1. CsLi2TaSe4 (Ama2): r2SCAN+rVV10 hole effective mass along the b axis 1.1 m_e, hole effective mass along a 1.1 m_e, mh* along c 2.0 m_e
2. C6H12N2O8S3Zn (P2_1): r2SCAN+rVV10 nearest-neighbour H–O distance 0.97 Å, nearest-neighbour H–C distance 1.09 Å, nearest-neighbour C–O distance 1.24 Å, nearest-neighbour N–C distance 1.31 Å, nearest-neighbour C–S distance 1.73 Å, nearest-neighbour Zn–O distance 2.02 Å
3. LaSn2Bi (P4/mmm): r2SCAN+rVV10 calculated band gap including spin-orbit coupling 0.00 eV
4. Cs4TlNp3O12 (Im-3m): r²SCAN electron DOS effective mass 19 m_e, CB effective density of states at 300 K 2.2e+21 cm⁻³, energy of the next same-spin conduction band above the lowest conduction band 0.42 eV, hole DOS mass mdh 23 m_e, valence band effective density of states Nv at 300 K 2.7e+21 cm⁻³, valence-band separation Ev1 − Ev2 within the VBM spin channel 0.31 eV
5. YbCo2Ge2 (I4/mmm): r²SCAN position of the reflectivity dip 530 nm, reflectance at the dip 36 %
6. TiCo6Al (P4/mmm): r²SCAN Ti 3d partial density of states at the Fermi level per eV per Ti atom 0.26, Co 3d partial density of states at the Fermi level per eV per Co atom 0.49, Al 3p partial density of states at the Fermi level per eV per Al atom 0.24
7. BiSbF8 (P2_1/m): r2SCAN+rVV10 B/G 2.39, longitudinal wave velocity 3.23 km s⁻¹, transverse acoustic velocity 1.67 km s⁻¹, mean sound velocity vm 1.87 km s⁻¹, θ_Debye 230 K, minimum lattice thermal conductivity κ_min 0.62 W/m-K
8. Ti2IrGa (Cmmm): r²SCAN Ti 3d orbital occupancy per atom 2.9, centre of gravity of the occupied Ti 3d states with respect to the Fermi energy -2.00 eV, Ir 5d orbital occupancy per atom 7.9, centre of gravity of the occupied Ir 5d states with respect to the Fermi energy -3.31 eV, Ga 4s orbital occupancy per atom 1.2, centre of gravity of the occupied Ga 4s states with respect to the Fermi energy -7.19 eV